Calculated properties

| crystal | symmetry | case | theory | remark | result |
|---|---|---|---|---|---|
| orthorhombic SrPt2B2 (strontium platinum boride) | Fddd | - | PET-OMat-S (machine-learned potential) | - | average volume per atom 16 A^3/atom |
| rhombohedral Zr4SiN5 | R-3m | at 4 gigapascals | DFT (r2SCAN) | - | average volume per atom 11 A^3/atom |
| monoclinic Sn3Bi6Te11Se | Cm | - | rev-vdW-DF2 | - | average volume per atom 34 A^3/atom |
| tetragonal Mn-Fe-Ni compound MnFe4Ni15 | P4/mmm | - | DFT (PBEsol) | - | magnetization M 1.2 Bohr magnetons per atom |
| cubic Nb-Mn-Pt-Al compound NbMnPtAl | F-43m | - | MACE-MPA-0 (machine-learned potential) | - | formation energy per atom -0.4 eV per atom |
| trigonal Ru2IrO6 (ruthenium iridium oxide) | P-3m1 | - | DFT (PBEsol) | - | bulk elastic modulus 318 GPa |
| orthorhombic Cu-Al-Ga compound Cu4AlGa | Pmmm | - | DFT (r2SCAN) | - | formation energy per atom -0.1 eV per atom |
| monoclinic KRbCd2Ir2Cl12 | C2 | +1% axial strain in the [100] direction | DFT (PBEsol) | - | computed minimum vertical band gap 2.228 eV |
| hexagonal Sc3CuSiSe7 | P63 | - | DFT (PBEsol) | - | density ρ 5.308 g cm⁻³; average distance from each atom to its closest neighbor 2.395 Å; cell parameter a 9.727 Å; cell parameter along the c axis 5.951 Å; average of the 9 shortest interatomic distances from the Sc site 2.930 Å |
| tetragonal KSrSb (potassium strontium antimonide) | P4/nmm | - | hybrid DFT (HSE06) | doubtful | harmonic average of the effective mass of holes over crystal directions 1.007 m_0 |
| monoclinic Ag2Cr2SnS6 (silver chromium tin sulfide) | C2/m | C2/m atomic arrangement with 67% mixed pairs | DFT (r2SCAN) | - | computed E_gap 1.3 eV |
| hexagonal Sc2N (scandium nitride) | P63mc | - | PET-OMat-S (machine-learned potential) | - | Hill shear modulus 45.74 GPa; VRH Young's modulus 117.6 GPa; elastic constant C11 205.7 GPa; elastic constant C12 58.81 GPa; elastic constant C13 27.73 GPa; elastic constant C33 188.0 GPa |
| Y2MnAl4Ge2 | I4/mmm | - | optPBE-vdW | - | formation energy per atom -0.5 eV per atom |
| trigonal Li2WF6 (lithium tungsten fluoride) | P312 | - | MS-B86bl | doubtful: it relaxed to a cell whose proportions differ from the given one's by over 8% | average volume per atom 12 A^3/atom |
| NbNi3 | R-3m | - | DFT (PBEsol) | - | cell parameter a 5.075 Å; cell parameter along the c axis 19.24 Å; density ρ 9.371 g cm⁻³; average distance from each atom to its closest neighbor 2.503 Å |
| orthorhombic P2O3 | Cmc21 | - | PBEsol+D3(BJ) | - | computed minimum vertical band gap 3.598 eV |